First-principles data

DFT (PBEsol) gives CdTe3Zn2 (P3m1) (remark: doubtful) a static ε_r of 12.3.
DFT (r2SCAN) predicts that Co3IrP4Ti4 (P-43m) (remark: doubtful: two programs disagree under PBEsol) has an extinction coefficient at 589 nm of 0.233.
r2SCAN+rVV10 predicts that C5H8F4N2O (C2/c) has a calculated minimum direct energy gap of 4.848 eV.
DFT (PBEsol) predicts that NbW2Mo4 (C2/m) (at 12 GPa) has a calculated E_g of 0.00 eV.